At the r2SCAN level, the (100) surface of ScZr2Ni2 (P4/mbm) (7.3 Å film) shows an electronic density of states near the Fermi level (within about 0.2 eV) of 0.970 states/eV per atom.
At the optB88-vdW level, the KTe2Zr(11-20) surface (R3m) (6.1-Å-thick slab) shows an electronic density of states near the Fermi level (within about 0.2 eV) of 0.393 states/eV per atom.